First-principles data

According to LDA, a two-dimensional crystal of TaS2 (bilayer, 180° twist, S on top of Ta) has a WF of 6.26 eV. According to rev-vdW-DF2, a two-dimensional crystal of C (2L, θ = 0°, C-over-hollow registry) (remark: doubtful) has a WF of 4.45 eV.